Calculated properties

Compound  Symmetry  Case  Functional  Minimum Pt–Pt nearest-neighbor distance [Å]  Closest Pt···Ru contact [Å]  Closest Pt···Al contact [Å]  Minimum Ru–Ru nearest-neighbor distance [Å]  Closest Ru···Al contact [Å]  Minimum Al–Al nearest-neighbor distance [Å]
RuAl  Pm3̄m, no. 221  random substitution of ruthenium by platinum, 2.8 per 100 lattice sites, or 6% of the Ru sites  GGA-PBEsol  2.97  2.93  2.58  2.95  2.54  2.88